Crystal & Space group & Case & Functional & Remark & Surface energy γ [J m⁻²] \\
\hline
AlBa$_{3}$O$_{4}$F & Pnma & (100) surface plane, outermost layer O, subsurface Ba & r2SCAN meta-GGA & - & 1.02 \\
AuCu$_{4}$Y & F$\bar{4}$3m & (100) surface plane, outermost layer a half layer of Au, subsurface 2 Cu & r2SCAN meta-GGA & - & 1.53 \\
AlSr$_{3}$N$_{3}$ & P2$_{1}$/c & (100) surface plane, outermost layer 2 Sr, subsurface N & r2SCAN meta-GGA & The ionisation energy lies outside the usual range, so it may be wrong & 0.70 \\
Ag$_{2}$BaGe$_{2}$ & I4/mmm & (101) surface plane, outermost layer a half layer of Ba, subsurface Ag & r2SCAN meta-GGA & - & 0.79 \\
B20 NiSi & - & (110) surface plane, outermost layer Si, subsurface NiSi & r2SCAN meta-GGA & - & 1.03 \\
NiAs-type TiAs & - & (10$\bar{1}$0) surface plane, outermost layer As, subsurface 2 Ti & r2SCAN meta-GGA & - & 1.29 \\
YbOs2Si2 & I4/mmm & (101) surface, ending in half a plane of Yb over Os & r2SCAN meta-GGA & - & 2.44 \\
CaPb3 & Pm-3m & (110) surface, ending in half a plane of Pb over CaPb & r2SCAN meta-GGA & - & 0.53 \\